DFT-r2SCAN run on Al substituting for Cu at the (211) twin boundary in θ-CuAl2, 2.71 solute atoms/nm² (remark: may include another fault beside the boundary) finished: nearest-neighbor Al-Cu distance (shortest) = 2.38 Å, min. Al-Al interatomic distance, d_min = 2.67 Å, Bader charge on the aluminum solute = 0.85 e, change in grain boundary normal expansion with respect to the clean boundary = 0.07 Å
DFT-r2SCAN run on Al at the Σ17 (410)[001] symmetric tilt grain boundary in fcc Cu, substituting for Cu, 1.26 solute atoms per nm² finished: nearest-neighbor Al-Cu distance (shortest) = 2.60 Å, Bader charge on the aluminum solute = 1.32 e, change in grain boundary normal expansion with respect to the clean boundary = 0.03 Å